1. Br3 H1 in #11: HSE06+D3(BJ) calculated band gap 2.05 eV
2. HgAlInSe2Te2 in C2: hybrid DFT (HSE06) calculated band gap 1.63 eV
3. Te6 Ti1 W2 in #187: LAK calculated band gap 0.00 eV
4. I6 Sn1 Sr2 in #166, P = 2 GPa: rev-vdW-DF2 calculated band gap 1.96 eV
5. Bi1 Cs2 I6 In1 in #225, biaxial ε_∥ = +1.5%, (111) plane: GW (G0W0@r2SCAN) calculated band gap 1.28 eV
6. perovskite KMgF3: rSCAN calculated band gap 8.30 eV
7. CrPt9Ag2 in P4/mmm: MS1 calculated band gap 0.00 eV
8. Br1 Pt1 Se1 in #12: TPSSh calculated band gap 1.86 eV